Simulation summary

According to r2SCAN+rVV10, a freestanding (101)-oriented HfO₂ thin film 6 cation layers thick, cut from the ferroelectric orthorhombic Pca2_1 phase (P ∥ c, F⁻(ads) on the P+ face and substitutional F_O on the P− face, 1 of each per 36 Å² cell) (remark: not checked against measurements; the bare film is only metastable) has an energy change from the bare film (per pair of charges put on the faces, taking up HF and giving off H2O, negative if favorable) of -4.414 eV and a change in ionisation energy from the bare film (from the bulk band edge, mean of both faces) of 0.81 eV.